Q: What does r2SCAN give for DyRuAsO (space group #129)?
A: The absorption cross section per unit volume of a small sphere in water from 400 to 700 nm is 13 μm²/μm³ and the absorption cross section per unit volume of a small sphere in water from 700 to 1350 nm is 3.8 μm²/μm³.

Q: What does r2SCAN give for dierbium trisulfide (space group #11)?
A: The stiffness coefficient c46 is 2.7 GPa.

Task: estimate the r2SCAN result for Ag2Au7Ge2 (space group #71).
Answer: Im ε_inter at ħω = 0.5 eV 122, Im ε_inter at ħω = 0.75 eV 68, Im ε_inter at ħω = 1 eV 50, Im ε_inter at ħω = 1.25 eV 30, Im ε_inter at ħω = 1.5 eV 22 and Im ε_inter at ħω = 2 eV 16

Q: What does r2SCAN give for BaSr4U3O14 (space group #64)?
A: The stiffness coefficient c44 is 60.9 GPa, the stiffness coefficient c55 is 49.8 GPa and the stiffness coefficient c66 is 54.1 GPa.